crystal & space group & theory & E$_{f}$ [eV atom⁻¹] \\
\hline
Cr2ZnGe & F-43m & r2SCAN & 0.16 \\
MgAl$_{2}$TiO$_{6}$ & R$\bar{3}$ & r2SCAN & -3.24 \\